transition-state theory on rev-vdW-DF2//r2SCAN+rVV10 gives the reaction O-H* + Hf(NMe2)4 → O-Hf(NMe2)3* + HNMe2 (Hf(NMe2)4 = tetrakis(dimethylamido)hafnium) at a full inhibitor layer of phenylphosphonic acid (bound by PhPO3H2 + OH* → PC6H5O3* + H* + H2O; 3.3 per nm²), less one molecule per cell, on OH-terminated amorphous HfO2 (6.7 OH nm⁻²) (at a gas pressure of 10 Pa, in a 1.19 nm² simulation cell) (remark: not checked against measurements; one patch of a glass that a learned potential made; with estimated vibrations) a log10 of the surface reaction rate constant relative to the adsorbed state, k in s⁻¹, T = 250 °C of 4.3.

transition-state theory on optB88-vdW//r2SCAN+rVV10 gives the reaction [C8H20NSi]* + Hf(NMe2)4 → NMe2* + [C8H20NSi]Hf(NMe2)3* (Hf(NMe2)4 = tetrakis(dimethylamido)hafnium) at a full inhibitor layer of butyl(dimethylamino)dimethylsilane (bound by SiMe2(nBu)(NMe2) → SiC8H20N* + ½ H2; 1.9 per nm²), less one molecule per cell, on bare (0001) face of ruthenium (at a gas pressure of 10 Pa, in a 1.57 nm² simulation cell) (remark: not checked against measurements; from a constrained structure, not a true saddle; with estimated vibrations) a log10 of the surface reaction rate constant relative to the adsorbed state, k in s⁻¹, T = 250 °C of -9.0.